Simulation summary

With r2SCAN, we obtain for AgF₂H (space group P6₃/mmc, no. 194) a ρ of 4.362 g/cm³, a mean NN distance of 1.466 Å, a smallest first-neighbour distance of hydrogen of 1.135 Å and a maximum distance from H to its first-shell neighbors of 1.135 Å.